## Cu2MnSiSe4 (Pmn21)
PBEsol+DMFT results
largest paramagnetic-state d-shell local moment at long times: 4.822 Bohr magnetons
maximum instantaneous local moment of a d shell: 4.841 Bohr magnetons